PET-OMAD-S (machine-learned potential) run on CdZnTe2 (Pmc21), (110) surface, 3.8 Å film finished: surface energy γ = 0.23 J m⁻²
PBEsol run on hexagonal MgYZn (P-62m, No. 189), (10-10)-oriented surface, thickness t = 12.9 Å finished: density of states N(E) averaged over approximately EF ± 0.2 eV = 0.971 states/eV per atom